Simulation summary

[optB88-vdW//r2SCAN+rVV10] amorphous SiO2 with 4.1 OH per nm², reaction O-H* + Hf(NO3)4 → O-Hf(NO3)3* + HNO3 at a full inhibitor layer of acetic acid (bound by AcOH + OH* → C2H3O2* + H2O; 3.4 per nm²), less one molecule per cell,, 1.45 nm² cell (remark: not checked against measurements; one patch of a glass that a learned potential made; the slab has a lower form): ΔE_TS (vs. separated reactants) = -0.79 eV, ΔE‡ (from the adsorbed state) = 0.71 eV, increase in TS energy caused by the inhibitor, relative to the uninhibited surface, each at its best site = -0.27 eV, reaction energy from the separated reactants to the adsorbed products = -0.83 eV, reaction energy to the fully separated products, referenced to the separated reactants = -0.29 eV
[optB88-vdW//r2SCAN+rVV10] bare ruthenium(0001), reaction MoO2Cl2 → MoOCl2* + O* at a full inhibitor layer of 3-hexyne (bound by hexyne → C6H9* + ½ H2; 3.2 per nm²), 1.57 nm² cell (remark: not checked against measurements; from a constrained structure, not a true saddle; the inhibitors move aside, over an unknown barrier; the top may be a constrained point on the way into the layer): ΔE_TS (vs. separated reactants) = 0.36 eV, increase in TS energy caused by the inhibitor, relative to the uninhibited surface, each at its best site = 2.83 eV